Computed values

Formula  System  Method  Remark  Segregation energy from the energetically most favorable site in bulk rhodium (negative if exothermic) [eV]
Y diffusion along the coincidence interface of Rh(111) with Ti-terminated TiN(111)  matched at 16:13 surface cells, rotated by 13.9°, TiN strained by -0.4% and -0.4%  DFT-r2SCAN  this method missed its lab check; an idealized interface  -0.25
grain boundary diffusion of Ru along the Σ5 (210)[001] symmetric tilt grain boundary in fcc Rh  -  DFT-r2SCAN  this method missed its lab check; not relaxed in its magnetic state  -0.06
P diffusion along the coincidence-site-lattice interface between Rh(111) and N-terminated WC-structured TaN(0001)  16:13 coincidence cell, rotation angle 13.9°, TaN strained by 1.5% and 1.5%  DFT-r2SCAN  this method missed its lab check; an idealized interface  -0.93